Calculated properties

r2SCAN+rVV10 on rev-vdW-DF2 geometries gives an ordered monolayer of the phosphonic acid C12H27O3P (R-PO(OH)2 → RPO3* + H2, R = dodecyl) on bare (100)-oriented copper surface (remark: this kind of calculation missed its lab check) a packing density with the lowest energy per molecule (out of 3.94, 4.51 and 5.26) of 3.94 molecules/nm².
optB88-vdW on rev-vdW-DF2 geometries gives an ordered monolayer of the thiol C11H22S (R-SH → RS* + ½ H2, R = undec-10-enyl) on bare Mo(110) (remark: this kind of calculation missed its lab check) a packing density with the lowest energy per molecule (out of 3.58, 4.09 and 4.77) of 3.58 molecules/nm².
rev-vdW-DF2 gives an ordered monolayer of the silanetriol C12H28O3Si (O-H* + R-Si(OH)3 → O-Si(OH)2R* + H2O, R = dodecyl) on hydroxylated α-quartz SiO2(0001) (9.7 geminal silanols/nm²) (remark: this kind of calculation missed its lab check; the silanes aren't cross-linked; at one density or more, includes a rearrangement of the surface) a packing density with the lowest energy per molecule (out of 3.25 and 4.87) of 4.87 molecules/nm².
optB88-vdW on rev-vdW-DF2 geometries gives an ordered monolayer of the amine C4H11N (R-NH2 → RNH2*, R = butyl) on bare (0001)-oriented ruthenium surface (remark: this kind of calculation missed its lab check) a packing density with the lowest energy per molecule (out of 3.97, 4.54 and 5.29) of 3.97 molecules/nm².
optB88-vdW on rev-vdW-DF2 geometries predicts that an ordered monolayer of the alcohol C18H38O (R-OH → RO* + ½ H2, R = octadecyl) on bare W(110) (remark: this kind of calculation missed its lab check) has a packing density with the lowest energy per molecule (out of 3.54, 4.04 and 4.72) of 3.54 molecules/nm².
BEEF-vdW on rev-vdW-DF2 geometries predicts that an ordered monolayer of the phosphonic acid C12H27O3P (R-PO(OH)2 → RPO3H* + ½ H2, R = dodecyl) on bare (111)-oriented gold surface (remark: this kind of calculation missed its lab check; without the herringbone reconstruction) has a packing density with the lowest energy per molecule (out of 3.43, 3.92 and 4.58) of 3.43 molecules/nm².
BEEF-vdW on rev-vdW-DF2 geometries predicts that an ordered monolayer of the thiol C18H38S (R-SH → RS* + ½ H2, R = octadecyl) on bare Pt(111) (remark: this kind of calculation missed its lab check) has a packing density with the lowest energy per molecule (out of 3.75, 4.28 and 5) of 3.75 molecules/nm².
rev-vdW-DF2 predicts that an ordered monolayer of the amine C12H27N (R-NH2 → RNH2*, R = dodecyl) on bare (001) surface of the monoclinic polymorph of HfO2 (remark: this kind of calculation missed its lab check; at one density or more, includes a rearrangement of the surface) has a packing density with the lowest energy per molecule (out of 2.53 and 3.79) of 2.53 molecules/nm².
optB88-vdW on rev-vdW-DF2 geometries gives an ordered monolayer of the carboxylic acid C7H6O2 (R-COOH → RCOO* + ½ H2, R = phenyl) on bare TiN(100) (remark: this kind of calculation missed its lab check) a packing density with the lowest energy per molecule (out of 3.2, 3.74 and 4.48) of 4.48 molecules/nm².
r2SCAN+rVV10 on rev-vdW-DF2 geometries predicts that an ordered monolayer of the aminosilane C22H49NSi (O-H* + R-SiMe2(NMe2) → O-SiMe2R* + HNMe2, R = octadecyl) on OH-covered (0001) face of α-Al2O3 bearing 15.3 bridging OH groups per square nanometre (remark: this kind of calculation missed its lab check) has a packing density with the lowest energy per molecule (out of 2.04, 2.56 and 3.41) of 2.56 molecules/nm².
r2SCAN+rVV10 on rev-vdW-DF2 geometries gives an ordered monolayer of the thiol C4H10S (R-SH → RS* + ½ H2, R = butyl) on bare Ni(111) (remark: this kind of calculation missed its lab check) a packing density with the lowest energy per molecule (out of 3.85, 4.81 and 5.5) of 3.85 molecules/nm².
BEEF-vdW on rev-vdW-DF2 geometries predicts that an ordered monolayer of the amine C8H19N (R-NH2 → RNH2*, R = octyl) on bare monoclinic WO3(001) (remark: this kind of calculation missed its lab check) has a packing density with the lowest energy per molecule (out of 1.84 and 3.69) of 1.84 molecules/nm².
BEEF-vdW on rev-vdW-DF2 geometries predicts that an ordered monolayer of the thiol C11H24S (R-SH → RS* + ½ H2, R = undecyl) on bare (111)-oriented silver surface (remark: this kind of calculation missed its lab check; without the metal adatoms that real thiolates bind) has a packing density with the lowest energy per molecule (out of 3.97, 4.63 and 5.56) of 4.63 molecules/nm².
optB88-vdW on rev-vdW-DF2 geometries predicts that an ordered monolayer of the silanetriol C12H12O3Si (O-H* + R-Si(OH)3 → O-Si(OH)2R* + H2O, R = biphenyl-4-yl) on β-Si3N4(0001) with 6.0 OH and 6.0 NH per nm² (remark: this kind of calculation missed its lab check; the silanes aren't cross-linked) has a packing density with the lowest energy per molecule (out of 2 and 4) of 2.00 molecules/nm².
optB88-vdW on rev-vdW-DF2 geometries predicts that an ordered monolayer of the phosphonic acid C11H25O3P (R-PO(OH)2 → RPO3H* + H*, R = undecyl, H* on a surface anion) on TiO2 (anatase, (101) surface, no adsorbates) (remark: this kind of calculation missed its lab check; at one density or more, protons moved, so the layer isn't quite the equation's product) has a packing density with the lowest energy per molecule (out of 2.58, 3.45 and 5.17) of 2.58 molecules/nm².
r2SCAN+rVV10 on rev-vdW-DF2 geometries gives an ordered monolayer of the alkene C4H8 (Si-H* + R-CH=CH2 → Si-CH2CH2R*, R = ethyl) on Si(111) surface whose outermost atoms are each bonded to one terminal H (remark: this kind of calculation missed its lab check) a packing density with the lowest energy per molecule (out of 3.13, 3.91 and 5.21) of 3.91 molecules/nm².
r2SCAN+rVV10 on rev-vdW-DF2 geometries predicts that an ordered monolayer of the phosphonic acid C12H27O3P (R-PO(OH)2 → RPO3H* + ½ H2, R = dodecyl) on bare (0001)-oriented cobalt surface (remark: this kind of calculation missed its lab check) has a packing density with the lowest energy per molecule (out of 3.17, 3.81 and 4.76) of 3.81 molecules/nm².
BEEF-vdW on rev-vdW-DF2 geometries gives an ordered monolayer of the thiol C12H23F3S (R-SH → RS* + H*, R = 12,12,12-trifluorododecyl, H* on a surface anion) on bare Cu2O(111) (remark: this kind of calculation missed its lab check; a non-stoichiometric surface may be more stable; at one density or more, includes a rearrangement of the surface) a packing density with the lowest energy per molecule (out of 2.15 and 3.23) of 3.23 molecules/nm².
BEEF-vdW on rev-vdW-DF2 geometries gives an ordered monolayer of the thiol C10H5F17S (R-SH → RS* + ½ H2, R = 1H,1H,2H,2H-perfluorodecyl) on bare (110)-oriented tantalum surface (remark: this kind of calculation missed its lab check) a packing density with the lowest energy per molecule (out of 2.61, 3.26 and 3.72) of 3.26 molecules/nm².